Relaxed structures from a DFT study of N on Si's site near the interface of pseudomorphic Si0.75Ge0.25 on Si(001)

They can include metastable forms and reference structures, such as a clean host or a free molecule. Learned potentials proposed many of the starting structures, and made any amorphous part.

A periodic cell (Ge30NSi209, charge -1), relaxed in r2SCAN:
240
Lattice="12.174 0 0 0 12.174 0 0 0 32.9198" pbc="T T T"
Si 7.911 0.609 0.697
Si 11.56 1.862 0.702
Si 3.034 3.042 0.719
Si 6.678 4.297 0.699
Ge 10.342 5.486 0.726
Si 1.826 6.693 0.72
Si 5.467 7.935 0.717
Ge 9.118 9.145 0.724
Ge 0.625 10.318 0.702
Si 4.263 11.575 0.726
Ge 0.006 0.036 2.102
Si 3.65 1.229 2.095
Ge 7.307 2.456 2.095
Si 10.965 3.644 2.118
Si 2.402 4.861 2.076
Si 6.103 6.12 2.069
Si 9.749 7.324 2.135
Si 1.225 8.491 2.122
Si 4.852 9.751 2.101
Si 8.467 10.991 2.1
Si 1.85 0.634 3.487
Si 5.461 1.82 3.473
Si 9.157 3.049 3.493
Si 0.595 4.294 3.478
Ge 4.243 5.517 3.454
Si 7.907 6.729 3.454
Si 11.575 7.918 3.499
Si 3.032 9.156 3.483
Si 6.663 10.373 3.477
Ge 10.297 11.588 3.514
Si 7.289 8.539 4.808
Si 2.454 10.999 4.843
Si 6.08 0.03 4.854
Si 9.712 1.266 4.914
Ge 1.191 2.459 4.899
Ge 4.86 3.648 4.894
Ge 8.527 4.899 4.874
Si 12.17 6.098 4.878
Si 3.606 7.341 4.859
Si 10.965 9.738 4.856
Si 7.877 0.671 6.242
Si 1.812 6.715 6.245
Ge 5.473 7.912 6.225
Ge 9.124 9.106 6.229
Si 4.249 11.651 6.215
Si 11.51 1.862 6.311
Si 3.018 3.081 6.304
Si 6.697 4.281 6.281
Si 10.373 5.49 6.281
Ge 0.607 10.418 6.253
Si 3.645 1.259 7.642
Si 7.294 2.472 7.643
Si 2.415 4.91 7.648
Si 6.069 6.08 7.648
Si 9.707 7.272 7.647
Si 1.191 8.54 7.596
Ge 4.874 9.825 7.608
Ge 8.528 11.009 7.634
Si 12.171 0.081 7.696
Si 10.927 3.686 7.694
Si 5.467 1.888 8.996
Si 0.601 4.302 9.036
Si 4.246 5.485 9.013
Si 7.888 6.671 9.011
Ge 11.541 7.953 9.02
Ge 2.988 9.206 8.995
Si 6.697 10.39 9.019
Si 1.837 0.71 9.051
Si 9.077 3.082 9.063
Si 10.357 11.616 9.053
Ge 6.114 0.066 10.392
Si 9.723 1.256 10.405
Si 4.86 3.676 10.4
Si 12.171 6.111 10.405
Ge 3.626 7.335 10.396
Ge 7.291 8.533 10.39
Si 10.925 9.791 10.43
Si 2.37 11.037 10.396
Si 1.288 2.55 10.455
Si 8.409 4.89 10.455
Si 7.937 0.674 11.818
Ge 11.599 1.842 11.771
Ge 10.302 5.528 11.765
Si 1.79 6.726 11.789
Si 5.456 7.924 11.791
Si 9.107 9.172 11.8
Si 0.583 10.385 11.771
Ge 4.213 11.655 11.778
Si 3.101 3.199 11.882
Si 6.568 4.329 11.879
Si 1.18 8.556 13.111
Si 3.653 1.314 13.19
Si 7.317 2.497 13.173
Ge 11.064 3.719 13.21
Si 9.571 7.313 13.162
Ge 4.844 9.765 13.167
Si 8.51 10.992 13.166
Si 0.014 12.169 13.175
Si 2.704 5.147 13.261
Si 5.713 6.128 13.271
N 4.064 6.065 14.04
Si 1.852 0.588 14.518
Si 9.148 3.104 14.543
Si 0.83 4.326 14.534
Si 7.719 6.643 14.536
Ge 11.487 7.921 14.498
Si 2.998 9.077 14.521
Si 10.353 11.562 14.52
Ge 5.492 1.889 14.62
Si 6.712 10.352 14.552
Si 3.724 7.071 15.54
Ge 9.73 1.227 15.91
Ge 1.29 2.432 15.934
Si 4.853 3.782 15.936
Si 8.47 4.87 15.924
Ge 0.009 6.061 15.924
Si 7.304 8.506 15.895
Si 10.941 9.759 15.912
Si 2.442 10.922 15.881
Si 6.09 12.148 15.924
Si 5.438 7.771 17.117
Si 1.974 6.611 17.152
Si 0.624 10.323 17.25
Si 7.895 0.57 17.301
Si 11.59 1.816 17.293
Si 3.163 2.986 17.31
Si 6.686 4.176 17.296
Si 10.314 5.437 17.275
Si 9.132 9.1 17.263
Si 4.262 11.508 17.26
Si 1.3 8.454 18.54
Si 4.853 9.62 18.541
Si 10.957 3.627 18.648
Si 2.47 4.816 18.612
Si 6.105 6.04 18.596
Si 9.754 7.276 18.625
Si 8.524 10.913 18.635
Si 0.016 12.141 18.631
Si 3.667 1.146 18.655
Si 7.329 2.394 18.667
Si 11.626 7.865 19.933
Si 6.676 10.268 19.944
Si 1.837 0.559 20.007
Si 5.492 1.775 20.005
Si 9.151 2.994 20.02
Si 0.631 4.24 19.977
Si 4.282 5.448 19.978
Si 7.916 6.668 19.976
Si 3.059 9.086 19.968
Si 10.361 11.526 19.987
Si 1.229 2.405 21.344
Si 4.881 3.619 21.348
Si 8.529 4.84 21.346
Si 0.019 6.058 21.341
Si 3.666 7.268 21.344
Si 7.313 8.483 21.345
Si 10.995 9.688 21.32
Si 6.092 12.105 21.334
Si 9.764 1.17 21.368
Si 2.446 10.904 21.351
Si 7.92 0.555 22.702
Si 11.586 1.794 22.72
Si 3.052 3.018 22.709
Si 6.705 4.23 22.71
Si 10.36 5.454 22.702
Si 1.839 6.669 22.711
Si 5.487 7.882 22.711
Si 9.155 9.094 22.69
Si 0.622 10.306 22.713
Si 4.27 11.525 22.71
Si 3.662 1.188 24.068
Si 7.312 2.394 24.062
Si 10.966 3.627 24.07
Si 2.442 4.843 24.075
Si 6.095 6.057 24.075
Si 9.75 7.276 24.07
Si 1.226 8.489 24.082
Si 4.88 9.707 24.077
Si 8.544 10.917 24.069
Si 0.019 12.14 24.076
Si 1.839 0.586 25.439
Si 5.486 1.8 25.431
Si 9.135 3.016 25.429
Si 0.614 4.242 25.438
Si 4.267 5.456 25.437
Si 7.922 6.672 25.435
Si 11.569 7.889 25.442
Si 3.051 9.108 25.44
Si 6.71 10.32 25.434
Si 10.361 11.543 25.438
Si 9.747 1.198 26.801
Si 1.224 2.417 26.8
Si 4.876 3.629 26.797
Si 8.525 4.843 26.796
Si 0.003 6.066 26.806
Si 3.658 7.284 26.801
Si 7.314 8.499 26.801
Si 10.965 9.72 26.804
Si 2.446 10.938 26.804
Si 6.096 12.151 26.796
Si 7.915 0.596 28.163
Si 11.571 1.817 28.166
Si 3.05 3.032 28.163
Si 6.696 4.245 28.164
Si 10.346 5.459 28.164
Si 1.83 6.685 28.165
Si 5.483 7.897 28.161
Si 9.135 9.12 28.167
Si 0.616 10.337 28.165
Si 4.268 11.553 28.166
Si 3.657 1.21 29.531
Si 7.303 2.422 29.531
Si 10.959 3.642 29.537
Si 2.44 4.862 29.527
Si 6.083 6.073 29.527
Si 9.736 7.29 29.524
Si 1.225 8.515 29.53
Si 4.877 9.725 29.524
Si 8.524 10.95 29.531
Si 0.008 12.166 29.527
Si 1.829 0.607 30.896
Si 5.475 1.825 30.903
Si 9.125 3.038 30.895
Si 0.616 4.262 30.894
Si 4.257 5.478 30.901
Si 7.903 6.695 30.887
Si 11.564 7.905 30.881
Si 3.055 9.123 30.893
Si 6.692 10.348 30.893
Si 10.352 11.571 30.889
Si 8.496 4.868 32.245
Si 7.276 8.516 32.25
Si 10.952 9.736 32.227
Si 2.471 10.961 32.247
Si 9.741 1.219 32.265
Si 1.219 2.437 32.26
Si 4.857 3.654 32.27
Si 0.019 6.097 32.252
Si 3.65 7.304 32.274
Si 6.084 12.173 32.266

A periodic cell (Ge30NSi209, charge -1), relaxed in r2SCAN:
240
Lattice="12.174 0 0 0 12.174 0 0 0 32.9198" pbc="T T T"
Si 7.915 0.599 0.699
Si 11.562 1.854 0.704
Si 3.038 3.032 0.721
Si 6.681 4.287 0.7
Ge 10.344 5.475 0.726
Si 1.829 6.685 0.719
Si 5.47 7.926 0.717
Ge 9.122 9.135 0.725
Ge 0.628 10.309 0.703
Si 4.27 11.565 0.727
Ge 0.012 0.026 2.104
Si 3.658 1.215 2.096
Ge 7.31 2.443 2.098
Si 10.966 3.632 2.123
Si 2.406 4.85 2.076
Si 6.106 6.109 2.069
Si 9.752 7.31 2.135
Si 1.23 8.48 2.124
Si 4.859 9.738 2.103
Si 8.474 10.979 2.104
Si 1.862 0.611 3.488
Si 5.47 1.796 3.479
Si 9.161 3.028 3.499
Si 0.602 4.275 3.479
Ge 4.249 5.496 3.455
Si 7.913 6.709 3.456
Si 11.581 7.896 3.498
Si 3.04 9.136 3.485
Si 6.674 10.35 3.483
Ge 10.307 11.568 3.518
Si 7.302 8.513 4.818
Si 2.465 10.974 4.848
Si 6.089 0.002 4.863
Si 9.718 1.24 4.921
Ge 1.206 2.436 4.894
Ge 4.869 3.625 4.897
Ge 8.532 4.879 4.878
Si 0.004 6.077 4.88
Si 3.613 7.318 4.861
Si 10.975 9.712 4.856
Si 1.824 6.683 6.248
Ge 5.482 7.88 6.229
Ge 9.143 9.072 6.238
Si 4.261 11.614 6.226
Si 7.887 0.631 6.256
Si 11.53 1.83 6.303
Si 3.029 3.051 6.307
Si 6.705 4.251 6.287
Si 10.382 5.464 6.282
Ge 0.62 10.374 6.255
Si 3.657 1.226 7.644
Si 7.304 2.437 7.647
Si 1.209 8.498 7.609
Ge 4.882 9.782 7.622
Si 0.007 0.039 7.681
Si 10.95 3.655 7.68
Si 2.43 4.879 7.653
Si 6.079 6.05 7.655
Si 9.733 7.242 7.664
Ge 8.532 10.961 7.653
Si 1.842 0.654 9.033
Si 5.477 1.853 9.005
Si 9.109 3.041 9.04
Si 0.616 4.268 9.037
Si 4.261 5.444 9.024
Si 7.903 6.644 9.011
Ge 3.006 9.144 9.022
Si 6.701 10.327 9.044
Ge 11.578 7.898 9.051
Si 10.376 11.573 9.051
Ge 6.119 0.02 10.394
Si 9.739 1.218 10.392
Si 1.284 2.491 10.423
Si 4.873 3.639 10.416
Si 8.455 4.853 10.418
Ge 3.649 7.274 10.438
Ge 7.28 8.462 10.442
Si 10.945 9.752 10.434
Si 2.376 10.989 10.392
Si 0.06 6.058 10.455
Si 7.951 0.636 11.802
Ge 11.605 1.805 11.766
Si 6.634 4.301 11.837
Ge 10.32 5.506 11.76
Si 9.12 9.149 11.799
Si 0.606 10.33 11.784
Ge 4.221 11.578 11.777
Si 3.075 3.127 11.85
Si 1.867 6.624 11.882
Si 5.462 7.797 11.885
Si 7.338 2.474 13.132
Si 1.226 8.501 13.132
Si 3.627 1.251 13.15
Ge 11.034 3.684 13.197
Si 9.623 7.31 13.158
Ge 4.861 9.699 13.184
Si 8.519 10.973 13.161
Si 0.018 12.13 13.17
Si 2.717 4.951 13.336
Si 5.834 5.969 13.338
Si 1.853 0.537 14.517
Ge 5.454 1.954 14.528
Si 9.127 3.101 14.535
Si 0.781 4.281 14.517
N 4.27 5.469 14.538
Si 7.779 6.678 14.519
Ge 11.52 7.912 14.509
Si 6.704 10.389 14.548
Si 10.352 11.554 14.518
Si 3.042 8.976 14.555
Si 4.787 3.954 15.739
Si 3.736 7.025 15.736
Si 6.06 0.048 15.9
Ge 9.717 1.231 15.898
Ge 1.247 2.401 15.908
Si 8.5 4.908 15.902
Ge 0.03 6.049 15.927
Si 7.291 8.534 15.895
Si 10.944 9.758 15.912
Si 2.457 10.866 15.879
Si 3.116 3.118 17.207
Si 6.629 4.309 17.192
Si 1.927 6.675 17.227
Si 5.437 7.859 17.18
Si 4.25 11.556 17.244
Si 7.869 0.61 17.281
Si 11.562 1.829 17.294
Si 10.323 5.467 17.279
Si 9.119 9.13 17.259
Si 0.615 10.343 17.253
Si 3.672 1.252 18.571
Si 7.258 2.472 18.581
Si 10.942 3.653 18.642
Si 2.437 4.866 18.629
Si 6.093 6.104 18.611
Si 9.743 7.308 18.626
Si 1.255 8.504 18.585
Si 4.856 9.702 18.57
Si 8.507 10.954 18.624
Si 0.006 12.167 18.625
Si 1.842 0.636 19.957
Si 5.473 1.83 19.973
Si 9.096 3.048 19.969
Si 0.606 4.267 19.987
Si 4.268 5.484 19.98
Si 7.913 6.701 19.984
Si 11.59 7.909 19.962
Si 3.049 9.134 19.97
Si 6.677 10.323 19.963
Si 10.344 11.562 19.979
Si 9.725 1.219 21.331
Si 1.215 2.439 21.342
Si 4.867 3.655 21.344
Si 8.515 4.872 21.345
Si 0.002 6.093 21.346
Si 3.655 7.309 21.342
Si 7.302 8.521 21.348
Si 10.964 9.733 21.332
Si 2.443 10.972 21.322
Si 6.083 12.166 21.323
Si 7.906 0.601 22.696
Si 11.556 1.829 22.696
Si 3.04 3.05 22.707
Si 6.693 4.26 22.709
Si 10.346 5.48 22.703
Si 1.828 6.702 22.707
Si 5.477 7.913 22.71
Si 9.135 9.13 22.701
Si 0.615 10.357 22.69
Si 4.261 11.57 22.699
Si 12.171 0.004 24.062
Si 3.651 1.221 24.066
Si 7.303 2.429 24.066
Si 10.955 3.654 24.068
Si 2.432 4.875 24.072
Si 6.086 6.087 24.073
Si 9.738 7.305 24.07
Si 1.218 8.532 24.065
Si 4.868 9.744 24.067
Si 8.522 10.956 24.067
Si 1.823 0.613 25.429
Si 5.477 1.826 25.432
Si 9.129 3.041 25.432
Si 0.606 4.265 25.434
Si 4.259 5.48 25.435
Si 7.914 6.696 25.435
Si 11.565 7.918 25.431
Si 3.043 9.137 25.431
Si 6.695 10.349 25.432
Si 10.348 11.568 25.432
Si 6.085 0 26.798
Si 9.74 1.219 26.8
Si 1.217 2.439 26.798
Si 4.869 3.652 26.797
Si 8.519 4.866 26.797
Si 12.171 6.091 26.798
Si 3.65 7.309 26.795
Si 7.305 8.523 26.797
Si 10.956 9.742 26.797
Si 2.433 10.963 26.796
Si 7.91 0.609 28.162
Si 11.567 1.831 28.165
Si 3.045 3.046 28.163
Si 6.692 4.259 28.164
Si 10.344 5.476 28.161
Si 1.826 6.7 28.161
Si 5.478 7.912 28.157
Si 9.129 9.134 28.163
Si 0.61 10.351 28.16
Si 4.258 11.569 28.164
Si 0.004 0.003 29.527
Si 3.651 1.222 29.532
Si 7.299 2.432 29.53
Si 10.956 3.655 29.535
Si 2.436 4.874 29.525
Si 6.079 6.085 29.525
Si 9.732 7.302 29.523
Si 1.219 8.527 29.527
Si 4.871 9.737 29.521
Si 8.521 10.961 29.53
Si 1.827 0.61 30.897
Si 5.474 1.828 30.904
Si 9.124 3.041 30.894
Si 0.616 4.265 30.893
Si 4.256 5.481 30.9
Si 7.902 6.698 30.886
Si 11.562 7.909 30.88
Si 3.052 9.127 30.891
Si 6.691 10.351 30.89
Si 10.351 11.574 30.889
Si 8.495 4.867 32.245
Si 7.275 8.517 32.249
Si 10.953 9.736 32.228
Si 2.472 10.96 32.249
Si 9.742 1.219 32.266
Si 1.219 2.438 32.262
Si 4.857 3.654 32.27
Si 0.018 6.097 32.252
Si 3.649 7.305 32.273
Si 6.086 12.172 32.266

A periodic cell (Ge30NSi209, charge +1), relaxed in r2SCAN:
240
Lattice="12.174 0 0 0 12.174 0 0 0 32.9198" pbc="T T T"
Si 7.915 0.6 0.698
Si 11.563 1.853 0.703
Si 3.037 3.032 0.72
Si 6.681 4.287 0.699
Ge 10.344 5.476 0.728
Si 1.828 6.685 0.718
Si 5.47 7.927 0.716
Ge 9.121 9.136 0.724
Ge 0.628 10.309 0.701
Si 4.269 11.566 0.727
Ge 0.012 0.025 2.102
Si 3.656 1.216 2.096
Ge 7.31 2.444 2.096
Si 10.965 3.63 2.121
Si 2.405 4.85 2.074
Si 6.107 6.11 2.068
Si 9.753 7.313 2.134
Si 1.23 8.481 2.121
Si 4.86 9.739 2.103
Si 8.474 10.979 2.102
Ge 4.249 5.497 3.45
Si 1.858 0.613 3.488
Si 5.469 1.797 3.476
Si 9.16 3.025 3.499
Si 0.6 4.276 3.476
Si 7.914 6.71 3.454
Si 11.582 7.9 3.498
Si 3.04 9.137 3.481
Si 6.675 10.351 3.482
Ge 10.306 11.569 3.516
Si 7.305 8.514 4.816
Si 2.465 10.975 4.844
Si 6.088 0.003 4.859
Si 9.716 1.238 4.923
Ge 1.2 2.438 4.894
Ge 4.867 3.627 4.89
Ge 8.533 4.879 4.873
Si 0.002 6.078 4.877
Si 3.613 7.319 4.855
Si 10.977 9.717 4.857
Si 1.823 6.686 6.242
Ge 5.482 7.88 6.221
Ge 9.147 9.071 6.239
Si 4.261 11.615 6.221
Si 7.883 0.626 6.257
Si 11.523 1.835 6.307
Si 3.027 3.052 6.3
Si 6.705 4.25 6.278
Si 10.381 5.465 6.279
Ge 0.623 10.382 6.255
Si 3.654 1.228 7.638
Si 7.302 2.439 7.641
Si 2.428 4.88 7.643
Si 6.08 6.05 7.644
Si 1.207 8.5 7.602
Ge 4.884 9.782 7.615
Si 0.005 0.048 7.684
Si 10.941 3.661 7.685
Si 9.738 7.239 7.666
Ge 8.53 10.954 7.655
Si 1.846 0.663 9.039
Si 5.478 1.847 8.994
Si 9.097 3.043 9.048
Si 0.617 4.271 9.031
Si 4.261 5.444 9.009
Si 7.9 6.642 9.004
Ge 3.003 9.154 9.008
Si 6.695 10.32 9.049
Si 10.375 11.574 9.046
Ge 11.585 7.9 9.054
Ge 6.122 0.021 10.387
Si 9.738 1.217 10.387
Si 1.278 2.503 10.428
Si 4.872 3.639 10.396
Si 8.447 4.864 10.423
Ge 3.647 7.277 10.413
Ge 7.286 8.451 10.444
Si 10.943 9.753 10.429
Si 2.371 10.99 10.386
Si 0.063 6.053 10.454
Si 7.955 0.629 11.794
Ge 11.605 1.8 11.761
Si 3.102 3.11 11.847
Si 6.617 4.274 11.841
Ge 10.32 5.507 11.756
Si 9.12 9.153 11.797
Si 0.598 10.338 11.776
Ge 4.22 11.581 11.758
Si 1.879 6.654 11.88
Si 5.433 7.82 11.877
Si 7.36 2.466 13.13
Si 9.62 7.311 13.145
Si 1.201 8.511 13.129
Si 3.627 1.235 13.15
Ge 11.038 3.682 13.179
Ge 4.862 9.721 13.181
Si 8.521 10.974 13.159
Si 0.015 12.129 13.169
Si 2.704 4.949 13.353
Si 5.836 5.988 13.354
Si 1.853 0.524 14.514
Ge 5.467 1.937 14.501
Si 9.145 3.099 14.538
N 4.265 5.477 14.531
Ge 11.503 7.915 14.512
Si 3.031 8.996 14.522
Si 6.704 10.402 14.545
Si 10.352 11.554 14.518
Si 0.758 4.269 14.554
Si 7.795 6.69 14.554
Si 4.788 3.935 15.72
Si 3.738 7.04 15.71
Si 6.062 0.049 15.914
Ge 9.721 1.227 15.901
Ge 1.236 2.375 15.915
Si 8.516 4.903 15.904
Ge 0.01 6.055 15.929
Si 7.303 8.558 15.9
Si 10.941 9.762 15.915
Si 2.453 10.864 15.893
Si 3.089 3.124 17.209
Si 6.64 4.334 17.191
Si 1.917 6.642 17.221
Si 5.467 7.85 17.18
Si 4.25 11.555 17.245
Si 7.874 0.611 17.284
Si 11.555 1.82 17.307
Si 10.323 5.466 17.295
Si 9.128 9.136 17.271
Si 0.612 10.34 17.256
Si 3.682 1.252 18.571
Si 7.246 2.468 18.576
Si 10.942 3.649 18.649
Si 2.439 4.861 18.647
Si 6.093 6.104 18.629
Si 9.744 7.311 18.632
Si 1.272 8.504 18.577
Si 4.846 9.7 18.569
Si 8.509 10.957 18.631
Si 0.004 12.162 18.633
Si 1.842 0.642 19.952
Si 5.472 1.83 19.98
Si 9.088 3.054 19.965
Si 0.602 4.263 19.998
Si 4.269 5.482 19.993
Si 7.919 6.703 19.994
Si 11.602 7.899 19.955
Si 3.051 9.132 19.977
Si 6.677 10.313 19.958
Si 10.344 11.56 19.987
Si 9.716 1.221 21.33
Si 1.216 2.436 21.348
Si 10.976 9.729 21.328
Si 2.448 10.978 21.321
Si 6.078 12.157 21.322
Si 4.868 3.652 21.353
Si 8.514 4.87 21.351
Si 0.005 6.092 21.352
Si 3.656 7.309 21.351
Si 7.303 8.521 21.354
Si 7.904 0.594 22.696
Si 11.55 1.831 22.696
Si 3.04 3.048 22.713
Si 6.693 4.258 22.716
Si 10.347 5.479 22.708
Si 1.83 6.702 22.714
Si 5.479 7.913 22.717
Si 9.144 9.125 22.7
Si 0.618 10.361 22.69
Si 4.262 11.569 22.703
Si 12.168 0.005 24.061
Si 3.651 1.219 24.071
Si 7.301 2.423 24.067
Si 10.956 3.653 24.07
Si 2.434 4.874 24.077
Si 6.086 6.085 24.079
Si 9.74 7.303 24.072
Si 1.222 8.536 24.066
Si 4.87 9.743 24.072
Si 8.528 10.952 24.066
Si 1.821 0.614 25.43
Si 5.477 1.824 25.436
Si 9.128 3.037 25.431
Si 0.607 4.264 25.437
Si 4.26 5.479 25.44
Si 7.915 6.694 25.438
Si 11.568 7.919 25.431
Si 3.044 9.137 25.435
Si 6.7 10.346 25.432
Si 10.349 11.567 25.434
Si 9.741 1.218 26.802
Si 1.218 2.438 26.8
Si 4.87 3.65 26.8
Si 8.519 4.863 26.798
Si -0.001 6.092 26.799
Si 3.651 7.308 26.798
Si 7.306 8.521 26.799
Si 10.957 9.741 26.8
Si 2.433 10.963 26.797
Si 6.088 12.172 26.799
Si 7.911 0.609 28.164
Si 11.567 1.83 28.167
Si 3.045 3.045 28.165
Si 6.693 4.258 28.166
Si 10.345 5.475 28.161
Si 1.827 6.7 28.163
Si 5.479 7.912 28.159
Si 9.13 9.133 28.164
Si 0.61 10.35 28.162
Si 4.259 11.568 28.164
Si 0.005 0.002 29.527
Si 3.653 1.221 29.532
Si 7.3 2.432 29.532
Si 10.957 3.655 29.535
Si 2.437 4.874 29.526
Si 6.079 6.085 29.526
Si 9.733 7.301 29.523
Si 1.22 8.525 29.528
Si 4.871 9.737 29.521
Si 8.521 10.96 29.53
Si 1.829 0.609 30.897
Si 5.475 1.828 30.904
Si 9.126 3.041 30.895
Si 0.616 4.265 30.894
Si 4.256 5.481 30.9
Si 7.903 6.698 30.886
Si 11.562 7.908 30.88
Si 3.053 9.126 30.892
Si 6.691 10.351 30.891
Si 10.351 11.574 30.888
Si 8.496 4.868 32.245
Si 7.276 8.517 32.248
Si 10.953 9.736 32.227
Si 2.473 10.96 32.248
Si 9.742 1.219 32.265
Si 1.219 2.437 32.261
Si 4.857 3.654 32.27
Si 0.018 6.097 32.253
Si 3.65 7.305 32.273
Si 6.086 12.172 32.266
